Simulation summary

Calculations on the surface reaction CH$_3$OH* → CH$_3$O* + H* on the (0001) face of ruthenium at an initial methylcyclopentadienyl (MeCp) coverage of 1.9 nm⁻² (supercell area of 1.59 nm²) with rev-vdW-DF2 yield a d(O–H) at the transition state for the bond being cleaved of 1.40 Å, an abs(ν$_{imag}$) at the TS, rigid slab of 1138 cm^-1, a q$_{ads}$(TS), net Bader charge of -0.40 e and a ZPE difference between transition state and initial state of -0.22 eV.